First-principles data

MS1 predicts that monoclinic Pb2GeSe4 (space group P21/m) (at the lattice parameters of Ba2GeSe4) has a computed band gap of 1.13 eV. When unstrained Pb2GeSe4 (α, monoclinic) is measured, the band gap is 1.42 eV.